Calculated properties

LiHP<sub>2</sub>O<sub>6</sub> [C2/c, #15]
functional: hybrid DFT (HSE06)
calculated bandgap: 7.8 eV

MgMnCm<sub>2</sub>O<sub>6</sub> [P2<sub>1</sub>/c, #14]
functional: hybrid DFT (HSE06)
calculated bandgap: 3.8 eV

V<sub>4</sub>KO<sub>10</sub> [Cm, #8]
functional: r²SCAN+U
calculated bandgap: 0.0 eV

ZrAc<sub>2</sub>P<sub>2</sub>N<sub>6</sub> [R-3m, #166]
functional: DFT (r2SCAN)
calculated bandgap: 2.0 eV

KZn₄(PO₄)₃ [Pccn]
functional: hybrid DFT (HSE06)
calculated bandgap: 5.6 eV

ordered In<sub>0.875</sub>Al<sub>0.125</sub>P [F-43m, #216]
functional: GW (G0W0 from r²SCAN)
calculated bandgap: 1.8 eV

CrPtO<sub>4</sub> [I4<sub>1</sub>md, #109]
functional: DFT (r2SCAN)
calculated bandgap: 0.0 eV

ZnCuNa<sub>2</sub>F<sub>6</sub> [P2<sub>1</sub>/c, #14]
functional: hybrid DFT (HSE06)
calculated bandgap: 4.1 eV

GaEuTeO<sub>6</sub> [P312, #149]
functional: hybrid DFT (HSE06)
calculated bandgap: 3.3 eV

Rb6ICl5 [C2/m]
functional: r²SCAN+rVV10
calculated bandgap: 4.8 eV

In<sub>2</sub>SrP<sub>2</sub> [P2<sub>1</sub>/m, #11]
functional: hybrid DFT (HSE06)
calculated bandgap: 1.0 eV

Fe4Rh5Ir4 [I4/m]
functional: DFT (r2SCAN)
calculated bandgap: 0.0 eV

BaNd2CoO5 [Immm]
functional: hybrid DFT (HSE06)
remark: 4f levels left out
calculated bandgap: 3.0 eV

Ga<sub>5</sub>Zn<sub>2</sub>Ti<sub>5</sub> [C2/m, #12]
functional: DFT (r2SCAN)
calculated bandgap: 0.0 eV

C<sub>10</sub>H<sub>16</sub>FeN<sub>6</sub>O<sub>2</sub> [Cc, #9]
functional: hybrid DFT (HSE06)
calculated bandgap: 3.5 eV

MnZn<sub>2</sub>MgS<sub>4</sub> [I-42m, #121]
functional: DFT (r2SCAN)
calculated bandgap: 2.5 eV